Computed values

| crystal | theory | surface energy [J/m2] |
|---|---|---|
| wurtzite BeS(21$\bar{3}$0) slab | r2SCAN | 0.7 |